First-principles data

HSE06 run on tetragonal BaK2Sb2Sr (space group P-4m2, tetragonal) finished: computed smallest direct gap = 1.832 eV, hole mass (harmonic mean over directions) = 1.143 m_e
HSEsol run on rhombohedral HRbS (space group R3m, rhombohedral), lattice fixed to that of CsHS finished: computed smallest direct gap = 3.762 eV
DD-PBE0 run on monoclinic BaO3Sn2 (space group C2/c, monoclinic) finished: computed smallest direct gap = 2.597 eV
PBEsol run on monoclinic As3BGaIn (space group Cm, monoclinic), lattice fixed to that of InGaBP3 (remark: doubtful: the gap is so narrow that the bands may be crossed or inverted) finished: computed smallest direct gap = 0.275 eV
HSE06 run on trigonal GeSi2Sn (space group P3m1, trigonal) (remark: doubtful) finished: computed smallest direct gap = 0.307 eV
GW (G₀W₀@r2SCAN) run on Ge2C3 (space group C2/m) finished: computed smallest direct gap = 1.405 eV
SCAN0 run on orthorhombic Mg2O4Ti (space group Pbam, orthorhombic) finished: computed smallest direct gap = 5.348 eV
HSE06+D3(BJ) run on trigonal La4S3Sb2 (space group P-3m1, trigonal) finished: computed smallest direct gap = 1.235 eV, hole mass (harmonic mean over directions) = 0.368 m_e, shear modulus (Hill average) = 12.22 GPa, Young's modulus (Hill average) = 33.58 GPa, elastic constant C11 = 95.95 GPa, elastic constant C12 = 36.75 GPa
TM run on LiAg3I4 (space group I-42m), +2% biaxial strain in the (001) plane finished: computed smallest direct gap = 2.011 eV
HSE06 run on cubic AsGa4P3 (space group P-43m, cubic) finished: computed smallest direct gap = 1.952 eV
r2SCAN run on monoclinic Br3Zn (space group C2, monoclinic), lattice fixed to that of CdBr3 (remark: doubtful: it relaxed to a cell whose proportions differ from the given one's by over 8%) finished: computed smallest direct gap = 2.629 eV
optB86b-vdW run on tetragonal SeTe2Zn3 (space group P-4m2, tetragonal) finished: computed smallest direct gap = 0.938 eV
B3PW91 run on zinc-blende BeO, at 2 GPa finished: computed smallest direct gap = 9.887 eV [measured: BeO (wurtzite, P63mc) at ambient pressure: band gap 10.59 eV]
HSE06 run on GaY2ScN4 (space group Cm) finished: computed smallest direct gap = 2.339 eV
r2SCAN run on wurtzite-kesterite Cu2S4SiZn, uniaxial strain ε = -2% along [100] finished: computed smallest direct gap = 2.208 eV [measured: unstrained Cu2S4SiZn (wurtz-stannite, Pmn21): smallest direct gap 3.48 eV (single crystal, E parallel to c, extrapolated to 0 K, piezoreflectance)]
M06-SX run on trigonal Hf2S6Sn (space group P-3m1, trigonal) finished: computed smallest direct gap = 2.850 eV